DFT-PBE predicts that Ir3Pt [Pmmn] has a density of states within about 0.2 eV of the Fermi level of 1.046 states/eV per atom.
DFT-PBEsol predicts that Al substituting for Sn in CdSnAs2 [R-3m] (1 in 7) has a substitution energy of -0.20 eV.